{"compound": "hexagonal V2AlC", "space_group": "P6_3/mmc", "system": "Au_i diffusion", "method": "r2SCAN", "magnetic moment of the gold atom in the minimum-energy configuration [μ_B]": 0, "relaxation volume in the lowest-energy state [Å3]": 21.0, "minimum Au-Al distance in the ground state [Å]": 2.24, "minimum Au-V distance in the ground state [Å]": 2.74}